Simulation summary

With r2SCAN, we obtain for Nb3Ta on Al2O3 (remark: a learned potential made the glass; this method failed a lab check: effective work function on HfO₂) an effective work function of 3.980 eV.
Calculations on crystalline CrNb on HfO2, interfacial oxygen 7 nm⁻² with r2SCAN (remark: a learned potential made the glass; this method failed its lab check) yield an effective work function of 4.452 eV.
Calculations on crystalline AgIr on HfO2, interfacial oxygen 2 nm⁻² with r2SCAN (remark: a learned potential made the glass; this method failed its lab check) yield an effective work function of 5.201 eV.
Calculations on NbPt on amorphous SiO2 with r2SCAN (remark: a learned potential made the glass) yield an effective work function of 4.260 eV, a work function of the parted electrode of 4.273 eV and a unrelaxed work of separation of 1.182 J/m².
With r2SCAN, we obtain for crystalline TiW on amorphous HfSiO4 with 2 O/nm² between them (remark: a learned potential made the glass; this method failed its lab check) an effective work function of 4.194 eV.
Calculations on crystalline NbYC2 on ZrO2, interfacial oxygen 7 nm⁻² with r2SCAN (remark: a learned potential made the glass; this method failed its lab check) yield an effective work function of 3.885 eV.
With r2SCAN, we obtain for Ta3Os on Al2O3 (remark: a learned potential made the glass; this method failed a lab check: effective work function on HfO₂) an effective work function of 3.928 eV.
Calculations on crystalline MoOs on Al2O3, interfacial oxygen 2 nm⁻² with r2SCAN (remark: a learned potential made the glass; this method failed its lab check) yield an effective work function of 4.558 eV.
Calculations on Nb3Au on amorphous HfSiO4 with r2SCAN (remark: a learned potential made the glass; this method failed a lab check: effective work function on HfO₂) yield an effective work function of 4.248 eV.
Calculations on crystalline Pd on HfO2, interfacial oxygen 7 nm⁻² with r2SCAN (remark: a learned potential made the glass; this method failed its lab check) yield an effective work function of 6.394 eV.
Calculations on crystalline W3Nb on HfO2 with r2SCAN (remark: a learned potential made the glass; this method failed its lab check) yield an effective work function of 3.956 eV.
Calculations on largely disordered AlPt on ZrO2 with r2SCAN (remark: a learned potential made the glass; this method failed its lab check) yield an effective work function of 3.984 eV.